Calculated properties

With r2SCAN, we obtain for rhombohedral Sn$_{4}$AuPd$_{2}$ in R-3m, no. 166 a reflectivity (450 nm) of 69 %, a reflectivity (550 nm) of 67 %, a reflectivity (633 nm) of 61 % and a reflectivity (650 nm) of 60 %.
With r²SCAN+rVV10, we obtain for rhombohedral ZnNiSr$_{2}$ in R3m, no. 160 a reflectivity (450 nm) of 53 %, a reflectivity (550 nm) of 60 %, a reflectivity (633 nm) of 58 % and a reflectivity (650 nm) of 59 %.
With r2SCAN, we obtain for rhombohedral AuCuRh$_{2}$Mg$_{4}$ in R-3m, no. 166 a reflectivity (450 nm) of 55 %, a reflectivity (550 nm) of 53 %, a reflectivity (633 nm) of 64 % and a reflectivity (650 nm) of 66 %.
Calculations on tetragonal In$_{4}$IrMg in I4/mcm, no. 140 with r2SCAN yield a reflectivity (450 nm) of 54 %, a reflectivity (550 nm) of 52 %, a reflectivity (633 nm) of 48 % and a reflectivity (650 nm) of 48 %.